First-principles data

Calculations on Heusler LiIrGa₂ (under 12 GPa) with PET-OMAD-S (machine-learned potential) (remark: without LO-TO splitting) yield a maximum zone-center phonon frequency (no LO-TO splitting) of 415 cm-1.